crystal	symmetry	case	method	result
MgZrS3	P1	-	r2SCAN	ρ 3.204 g/cc; average distance from each atom to its closest neighbor 2.481 Å; lattice parameter along the a axis 3.690 Å; b 6.312 Å; unit-cell parameter c 9.603 Å; average Zr-site bond length (6 nearest neighbors) 2.586 Å
CsRbTeI6	No. 216	+3% [001] uniaxial strain	PBEsol	ρ 4.702 g/cc; average distance from each atom to its closest neighbor 3.181 Å; minimum first-shell distance around Te 2.928 Å; longest Te–neighbour distance in the first coordination sphere 2.940 Å; average transverse strain -0.893 %